{"formula": "GaP", "case": "pair made of a P vacancy defect and a N-on-P substitution, in its lowest form at each charge", "xc": "r²SCAN", "remark": "not checked against measurements", "lowest principal value of the force dipole tensor at defect charge q = +3, Fermi level at the top of the valence band (positive when it dilates the crystal) [eV]": -2.7, "median eigenvalue of P_ij for q = +3 and E_F = E_v (positive = lattice expansion) [eV]": -1.3, "largest principal elastic dipole component, q = +3, Fermi level referenced to and set at the VBM (positive sign for lattice dilation) [eV]": 3.6}
{"formula": "monoclinic ZrO₂", "sg": "P2₁/c, No. 14", "case": "pair made of interstitial O and a Ge-on-Zr substitution, in its lowest form at each charge", "xc": "HSE06", "remark": "not checked against measurements", "ε(0/2−) − E_v [eV]": 2.51, "pressure coefficient of the (0/-2) transition level relative to the valence band maximum [meV/GPa]": -26, "d[E_C − ε(0/-2)]/dP [meV/GPa]": 22}
{"formula": "reaction Ru(acac)2(CO)2* → Ru(CH3C(O)CHC(CH2)O)(acac)(CO)2* + H* on Ru(0001) precovered with 1.3 acac per nm²", "case": "1.59 nm² cell, acac: acetylacetonate", "xc": "harmonic transition-state theory on optB88-vdW//rev-vdW-DF2", "remark": "the same calculation in rev-vdW-DF2 missed its lab check on clean surfaces' barriers; the barrier may be too high, as the path starts above the reactants' lowest state; may be too fast, as any rise to the separated fragments isn't counted", "log10 of the forward rate constant in s⁻¹ at 200 °C": 8.1, "log10 of the forward rate constant in s⁻¹ at 300 °C": 9.0, "log10 of the forward rate constant in s⁻¹ at 400 °C": 9.7}
{"formula": "the reaction HI* + Cl* → HCl* + I* on Rh(111)", "xc": "harmonic transition-state theory on rev-vdW-DF2", "remark": "this method missed its lab check on barriers", "log10(k_f/s⁻¹) at 200 °C, per site at unit coverages": 12.2, "log10(k_f/s⁻¹) at 300 °C, per site at unit coverages": 12.2, "log10(k_f/s⁻¹) at 400 °C, per site at unit coverages": 12.2, "log10(k_rev/s⁻¹) at 300 °C, per site at unit coverages": 7.3}
{"formula": "C", "sg": "Fd3̄m, No. 227", "case": "substitutional F impurity", "xc": "HSE06", "0–0 transition energy for hole capture starting from charge state -1 [eV]": 3.50, "lattice relaxation energy for hole capture by the -1 charge state [eV]": 0.08, "average vibrational quantum for hole capture by a center of charge -1 [meV]": 132, "lower-bound estimate of the Huang–Rhys parameter S for hole trapping in charge state -1": 0.6, "crossing-point barrier for nonradiative multiphonon hole capture by the center in charge state -1 [eV]": 35.56, "emission maximum assuming radiative hole capture by a center of charge -1 [eV]": 3.41}
{"formula": "short-circuited Ru(0001)/Hf₀.₅Zr₀.₅O₂(111)/Ru(0001) capacitor with a polar Pca2_1 film", "case": "6 cation planes thick, ordered alloy, hcp Ru strained to fit the film, abrupt single-domain model, polarization counted from cubic fluorite, with Ta in place of all the outermost cations and 1/2 O added for each outermost cation at its top interface, at the bottom electrode", "xc": "RPBE on r2SCAN+rVV10 geometries", "remark": "the same calculation in r2SCAN+rVV10 missed its lab check; includes any change in the interface's bonding", "Δφ_Bn on switching P from pointing toward the electrode to pointing away from it [eV]": -0.32}
{"formula": "TaSi2", "sg": "P6222", "case": "interstitial Ta", "xc": "r²SCAN", "remark": "not checked against measurements", "effective defect formation energy in the stoichiometric compound at 300 °C [eV]": 6.93}
{"formula": "reaction Ti(NH2)CpCl2* → TiCp(NH)Cl2* + H* on N/Ti-terminated TiN(100)", "xc": "RPBE//rev-vdW-DF2", "remark": "further bonds break past the saddle", "reaction barrier measured from the adsorbed reactant [eV]": 1.23}
{"formula": "gas-phase reaction La(iPr-fmd)3 + NH3 → La(NH2)(iPr-fmd)2 + HiPr-fmd", "case": "iPr-fmd: N,N'-diisopropylformamidinato", "xc": "PBE0-D3(BJ)", "remark": "not checked against measurements", "enthalpy change of the reaction at 298 K [kJ mol⁻¹]": 110.2, "reaction entropy change at 298 K, 1 bar [J/(mol K)]": 74}
{"formula": "gaseous Si(CH2tBu)(OMe)3", "case": "name: trimethoxy(neopentyl)silane", "xc": "ωB97M-V without VV10//ωB97X-D3(BJ)", "dipole moment μ [D]": 1.07}
{"formula": "zb-Al₀.₇₅Sc₀.₂₅N:Hf with Hf on 18.8% of cation sites and compensating cation vacancies on 6.25%", "case": "stress-free, one quasi-random Al24Sc12Hf9N48 cell", "xc": "HSE06 on r2SCAN+rVV10 geometries", "remark": "not checked against measurements", "valence band edge relative to the wurtzite VBM, with levels aligned at the anions [eV]": 0.03, "conduction-band offset relative to the wurtzite phase, aligned at the anions [eV]": -0.49}
{"formula": "gaseous AlPhCl", "case": "name: chloro(phenyl)aluminium", "xc": "binary-encounter-Bethe (BEB) theory on Hartree-Fock orbitals with an ωB97M-V threshold", "remark": "not checked against measurements", "total ionization cross section at an incident electron energy of 50 eV [Å²]": 17.8, "total ionization cross section at an incident electron energy of 70 eV [Å²]": 18.5, "total ionization cross section at an incident electron energy of 100 eV [Å²]": 17.8, "total ionization cross section at an incident electron energy of 200 eV [Å²]": 13.8, "total ionization cross section at an incident electron energy of 500 eV [Å²]": 7.93, "total ionization cross section at an incident electron energy of 1000 eV [Å²]": 4.78}
{"formula": "gas-phase dissociative ionization e⁻ + 4-MeC6H4NH2 → C7H8N⁺ (SMILES Cc1ccc([NH])cc1) + H + 2 e⁻", "case": "parent molecule: 4-methylaniline", "xc": "B2GP-PLYP-D3(BJ)//ωB97X-D3(BJ)", "remark": "this method's mean absolute error is over its lab check's limit", "E_th (thermochemical, 0 K) [eV]": 11.32}
{"formula": "amorphous In-Ga-Zn oxide (In:Ga:Zn = 5:1:6)", "case": "Zn atom (bonded to 5 O; 3.02 Å from the defect) at interstitial H (charge +1; as a hydroxyl; nearest metals In at 2.5 Å, In at 2.7 Å, In at 2.7 Å, Zn at 2.8 Å and Zn at 3.0 Å)", "xc": "LAK on r2SCAN geometries", "remark": "such values missed their lab check; a learned potential made the glass", "C_Q (e²qQ/h) of ⁶⁷Zn [MHz]": -22.2}
{"formula": "amorphous MoO3 with 4.1 OH per nm² (a model of molybdenum's native oxide)", "case": "full inhibitor layer of trimethoxy(propyl)silane (bound by Si(nPr)(OMe)3 → SiC5H13O2* + CH3O*), 1.46 nm² cell, 1.4 molecules per nm²", "xc": "r2SCAN+rVV10", "remark": "not fully relaxed; one patch of a glass that a learned potential made; the reference surface relaxed to a lower form", "average Si-O bond length to the surface [Å]": 1.67, "average Bader charge on each molecule's largest adsorbed fragment [e]": 0.89, "μ_cell(inhibited) − μ_cell(uninhibited), positive for the positive end outward [e Å]": 1.02}
{"formula": "tetragonal P42/nmc phase of ZrO₂ with Ga (6.25% of cation sites) and Sc (6.25% of cation sites), charge-balanced by vacancies on 3.12% of the O sublattice", "case": "stress-free, one quasi-random Zr28Ga2Sc2O62 cell", "xc": "LDA", "remark": "not checked against measurements", "min(a_pc, b_pc, c_pc) [Å]": 5.033, "pseudocubic lattice parameter b_pc, with a_pc ≤ b_pc ≤ c_pc [Å]": 5.034, "length of the longest pseudocubic cell edge [Å]": 5.040}
{"formula": "gas-phase reaction MoO(OiPr)4 → MoO(OiPr)3 + OiPr", "xc": "ωB97M(2)//PBE0-D3(BJ)", "remark": "not checked against measurements", "BDE at 298 K [kJ mol⁻¹]": 290.1}
{"formula": "beta-Ga₂O₃", "sg": "C2/m, No. 12", "case": "Cu-on-Ga substitution, charge +1, spin 3/2, on the Ga site with 6 O at a mean 2.00 Å, about Cs symmetry, nucleus: O with 3 Ga at 1.89 to 2.04 Å, 3.24 Å from the atom with the most spin", "xc": "r2SCAN on HSE06 geometries", "¹⁷O NQCC [MHz]": -1.30, "∫(ρ↑ − ρ↓) dV over the atom's Voronoi cell [electrons]": 0.335}
{"formula": "SiO₂/strained-Si₀.₇₅Ge₀.₂₅(001) (in-plane lattice constant of Si)", "case": "O atom (bonded to 2 Si at 1.63 to 1.65 Å with an angle of 132°; 3.3 Å from the defect's centre; 1.8 Å into the amorphous SiO2 from the interface) at an O vacancy (charge 0; 0.3 Å into the Si0.75Ge0.25 from the interface) in a stack", "xc": "PBEsol ΔSCF on HSE06 geometries", "remark": "atoms' shifts narrowly missed their lab check; one small model of the interface; the alloy is an ordered stand-in", "change in the same atom's O 1s binding energy on introducing the defect [eV]": 0.03, "O 1s binding-energy shift excluding final-state screening, vs. the same atom with no defect [eV]": 0.06, "final-state relaxation contribution to the O 1s BE shift vs. the same atom with no defect [eV]": -0.03}
{"formula": "AlP", "sg": "F4̄3m, No. 216", "case": "P-site Se at the (111) ISF, charge +1, relative to its site in the bulk on the polar fault's lower-energy side", "xc": "PBEsol on rescaled r2SCAN geometries (VASP)", "remark": "not checked against measurements; uncertain by about 0.005 eV from the potential step across the fault", "site energy at 0.4 Å from the fault center toward the anion face (hexagonal stacking) [eV]": 0.045, "E_seg (hexagonal stacking, 2.8 Å from the fault midplane toward the cation face) [eV]": 0.008, "segregation energy in a cubic-stacked layer 5.9 Å from the fault centre towards the cation face [eV]": -0.003}
{"formula": "Co(acac)2 + AlH₃ → CoH(acac) + AlH₂(acac) (ligand exchange, gas phase)", "case": "acac: acetylacetonate", "xc": "r2SCAN-D4//ωB97X-D3(BJ)", "remark": "not checked against measurements", "ΔH of reaction at 298 K [kJ mol⁻¹]": -73.4}
{"formula": "Zr₃Al₂", "sg": "P4₂/mnm, No. 136", "case": "r2SCAN structure", "xc": "PBEsol + Boltzmann transport with a constant mean free path", "remark": "the same calculation in r2SCAN missed its lab check; so anisotropic that a polycrystal's value can lie far from the mean", "ordinary Hall effect (OHE) coefficient in a weak a-axis magnetic field at 295 K (negative for electrons) [×10⁻¹⁰ m³/C]": 1.21, "ordinary Hall coefficient R_0 in the low-field limit (T = 295 K, H ∥ c, negative for electrons) [×10⁻¹⁰ m³/C]": 2.61, "orientationally averaged weak-field ordinary Hall coefficient at 295 K [×10⁻¹⁰ m³/C]": 1.68}
{"formula": "a single Mo adatom on α-cristobalite SiO2(101) with 2.4 OSiMe3 and 2.4 OH per nm²", "case": "unreacted with the surface", "xc": "HSE06+D3(BJ)//r2SCAN+rVV10", "remark": "the same calculation in r2SCAN+rVV10 missed its lab check; an atom lies within the surface", "energy released on adsorbing a free atom from vacuum (positive if exothermic) [eV]": 0.63}
{"formula": "complexation reaction [Ni(NO₃)₂(H₂O)₄] + NO₃⁻ → [Ni(NO₃)₃(H₂O)₃]⁻ + H₂O in water", "case": "ligand, in any protonation state: nitrate", "xc": "ωB97M-V/SMD//B3LYP-D4 with no outer waters", "remark": "this method missed its lab check; the method's mean absolute error on like measurements is 8.1 log units", "binding constant expressed as log10 K at 25 °C": -0.3, "standard reaction free energy ΔG° at 25 °C [kJ mol⁻¹]": 2.0}
{"formula": "Al₃Nb", "sg": "I4/mmm, No. 139", "case": "random substitution of aluminum by niobium, D022 structure, 6.2 per 100 lattice sites, or 8% of the Al sites", "xc": "LDA on PBEsol geometries", "N(E_F) [states/(eV atom)]": 0.33}
{"formula": "vacancy-compensated La-doped Pca2₁ ZrO₂, La on 6.25% of cation sites and vacancies on 1.56% of O sites", "case": "(001) film at 0% biaxial strain, one quasi-random Zr30La2O63 cell, single domain, axis 1 the long one and 3 along the polarization as counted from fluorite", "xc": "PBEsol", "remark": "not checked against measurements", "piezoelectric modulus d33,f of a laterally clamped film along the surface normal [pm/V]": -4.69}
{"formula": "gaseous OsBr2⁺", "case": "sextet, cation of: osmium dibromide", "xc": "ωB97M-V//ωB97X-D3(BJ)", "electronic energy gap (quartet minus sextet) [eV]": 0.18}
{"formula": "3-atom W cluster on W(110), with half a layer of O in threefold hollows (2×1)", "case": "lowest form found, including any reaction with the surface", "xc": "RPBE", "remark": "the same calculation in r2SCAN+rVV10 missed its lab check; it reacts with the surface, and a lower structure may well be missing", "binding energy per atom relative to isolated adatoms (positive = bound) [eV]": 1.32, "formation energy per atom relative to the bulk metal [eV]": 0.88, "mean adsorption energy per atom relative to free atoms (positive = exothermic) [eV]": 6.78}
{"formula": "amorphous phase of In-Ga-Zn-O with 5:1:3 cation stoichiometry", "case": "Ga atom (with a share of the trapped electrons; neighbours O at 1.84, 1.91 and 1.92 Å; nearest metal In at 2.84 Å; 1.83 Å from the defect) at an O vacancy (charge 0; the missing O was bonded to 2 In, 1 Ga and 1 Zn; nearest metals Ga at 1.8 Å, In at 2.1 Å, In at 2.1 Å, Zn at 2.5 Å and Ga at 3.5 Å)", "xc": "r2SCAN ΔSCF", "remark": "not checked against measurements; a learned potential made the glass", "ΔE_B(Ga 2p) with respect to the pristine-film Ga average [eV]": -0.34}
{"formula": "low-density a-InGaZnO₄ (ρ = 4.75 g/cm³)", "case": "O atom (neighbours Zn at 1.90 Å (which has 3 O), Ga at 1.94 Å (4 O), Zn at 1.98 Å (4 O), In at 2.48 Å (6 O)), defect-free, quenched sample 2", "xc": "r2SCAN ΔSCF", "remark": "not checked against measurements; a learned potential made the glass", "ΔE_B(O 1s) with respect to the pristine-film O average [eV]": 0.48}
{"formula": "the gas-phase reaction Zr(iPr)Cl3 → ZrHCl3 + propene", "xc": "transition-state theory on CCSD(T)//PBE0-D3(BJ)", "remark": "not checked against measurements; the saddle lies below the separated products", "log10 of the high-pressure-limit unimolecular rate constant k∞ in s⁻¹ at 200 °C": -0.6, "log10 of the high-pressure-limit unimolecular rate constant k∞ in s⁻¹ at 300 °C": 1.8, "log10 of the high-pressure-limit unimolecular rate constant k∞ in s⁻¹ at 400 °C": 3.5}
{"formula": "LuSi", "sg": "Cmcm, No. 63", "xc": "RPBE", "remark": "not checked against measurements", "E_f(Schottky) per formula unit, defects at infinite separation [eV]": 3.70, "E_f of an antisite pair at infinite separation [eV]": 6.77, "lutetium vacancy-interstitial pair formation energy, defects far apart [eV]": 8.56, "silicon vacancy-interstitial pair formation energy, defects far apart [eV]": 5.02}